Task: estimate the DFT-PBEsol result for the (100) surface of PtCuAl4 (space group C2/m) (6.7 Å film).
Answer: theoretical electronic band gap 0.0 eV

Q: What does DFT-r2SCAN give for Sr<sub>2</sub>Te<sub>3</sub>Se<sub>3</sub> (space group Cm)?
A: The median of the energy distribution of optical transitions is 3.118 eV and the alloy formation enthalpy from the P-421m parent compounds SrTe<sub>3</sub> and SrSe<sub>3</sub> is -41.48 meV atom⁻¹.

Task: estimate the r2SCAN+rVV10 result for the point defect S<sub>Te</sub> in Ni<sub>2</sub>AgTe<sub>3</sub> (space group P-3m1) (1 in 18) (remark: doubtful: it includes the strain energy of another functional's geometry).
Answer: substitution energy E<sub>sub</sub> -0.5 eV

Q: What does optPBE-vdW give for the neutral point defect O<sub>i</sub> in AlSeO<sub>4</sub>F (space group P-1) (28-atom cell)?
A: The theoretical largest gap near E<sub>F</sub> is 2.801 eV and the theoretical energy gap between occupied and unoccupied states is 2.801 eV.